Q: What does r2SCAN give for manganese substituting for nickel (6-fold site) in hexagonal BaCaNi4Ge2 [P-6m2] (1/16 substitution)?
A: The DOS within ~0.4 eV of EF is 0.587 states/eV per atom, the degree of spin polarisation around EF is -2.34 %, the total spin moment per cell is 4.902 Bohr magnetons and the maximum site-projected spin moment is 3.785 Bohr magnetons.

Q: What does HSE06 give for the (110) tetragonal SrPbSe2 surface [P4/mmm] (15.4 Å slab)?
A: The calculated Eg is 1.43 eV.

Q: What does PBEsol give for trigonal Li14Mn2O9 [P-3]?
A: The maximum site-projected spin moment is 3.784 Bohr magnetons.

Q: What does HSE06 give for the (100) monoclinic Au3Ag7 surface [C2/m] (14.4 Å slab)?
A: The WF is 4.34 eV.

Task: estimate the PBEsol result for monoclinic Hf3ZrTi2N4 [Cm].
Answer: formation energy -1.67 eV atom⁻¹

Q: What does vdW-DF2 give for a neutral native bromine interstitial in tetragonal SrClBr [P4/nmm] (24-atom host supercell, chemical potentials taken from the elemental phases) (remark: doubtful: it includes the strain energy of another functional's geometry)?
A: The ΔEf is 0.88 eV.

Task: estimate the optB88-vdW result for the (110) tetragonal SrPdTe surface [I41md] (4.7 Å slab).
Answer: calculated Eg 0.46 eV

Q: What does PBEsol+DMFT give for orthorhombic Ir3Co4 [Imm2] (remark: not the ground state)?
A: The largest long-lived d-shell local moment in the paramagnetic state is 0.698 Bohr magnetons, the largest equal-time local magnetic moment of any d shell is 1.599 Bohr magnetons and the QP mass enhancement is 1.781.

Task: estimate the SCAN+rVV10 result for a sheet of HfNAt [Pmmn] (1 layer).
Answer: EA 3.84 eV

Q: What does AM05 give for antimony substituting for sulfur (next to 3 Bi) in monoclinic ScBiS3 [P21/m] (1/24 substitution) (remark: doubtful: it includes the strain energy of another functional's geometry)?
A: The substitution energy E_sub is 1.72 eV.

Q: What does SevenNet-0 (machine-learned potential) give for the (11-20) rhombohedral Sc3HfPd4 surface [R-3m] (4.6 Å slab)?
A: The surface energy is 1.11 J m-2.

Q: What does HSE06 give for orthorhombic Sn3Mg2Se2Te3 [Immm]?
A: The calculated Eg is 0.64 eV.

Task: estimate the HSE06 result for the (10-10) hexagonal ThIrAl surface [P-62m] (18.5 Å slab).
Answer: WF 2.88 eV

Task: estimate the LDA result for a two-dimensional (2D) nanosheet of rhombohedral Li2OsCl6 [R-3] (2L).
Answer: DOS within ~0.2 eV of EF 0.642 states/eV per atom, degree of spin polarisation around EF -97.20 % and maximum site-projected spin moment 1.381 Bohr magnetons

Task: estimate the PBEsol result for Cu substituting for Ag (site 2 of 2) in AgAl5 [P3m1] (1 in 8).
Answer: substitution energy E_sub 0.04 eV

Q: What does r2SCAN give for a neutral niobium-on-copper antisite in tetragonal NbRh2Cu [P4/mmm] (cell size N_atoms = 32)?
A: The average outward breathing displacement of the defect's nearest neighbours is 0.049 angstrom and the greatest distance moved by any host atom is 0.054 angstrom.

Q: What does PBEsol give for the (001) orthorhombic Ag2ClF2 surface [Fddd] (9.5 Å slab)?
A: The DOS within ~0.2 eV of EF is 0.617 states/eV per atom.

Task: estimate the PBEsol result for a neutral phosphorus-on-arsenic antisite in hexagonal Eu2Ag2PAs [P-6m2] (cell size N_atoms = 24) (remark: doubtful: the average over energy may be far from the value at the Fermi level itself, and can even change the other way).
Answer: DOS within ~0.4 eV of EF 2.374 states/eV per atom

Task: estimate the r2SCAN result for arsenic substituting for germanium in tetragonal YFe2Ge2 [I4/mmm] (doped with 10% arsenic) (remark: doubtful).
Answer: total spin moment per cell 22.06 Bohr magnetons

Task: estimate the LDA result for gold substituting for boron in chalcopyrite CuBS2 (1/8 substitution) (remark: doubtful).
Answer: total spin moment per cell 0.003 Bohr magnetons

Q: What does PBEsol give for cadmium substituting for manganese in tetragonal BaMnNiP2 [I-4m2] (1/5 substitution)?
A: The DOS within ~0.4 eV of EF is 0.647 states/eV per atom.

Q: What does vdW-DF3-opt1 give for Sb substituting for Ge in Hf4GeC2Bi [P-6m2] (1 in 4)?
A: The DOS within ~0.4 eV of EF is 0.433 states/eV per atom.

Q: What does PET-MAD-S 1.6 (machine-learned potential) give for monoclinic PbCGe2Si6 [Cm]?
A: The volume is 19.7 A^3/atom.

Q: What does PBEsol give for monoclinic HgSb2S2Cl2 [C2/m]?
A: The formation energy is -0.46 eV atom⁻¹.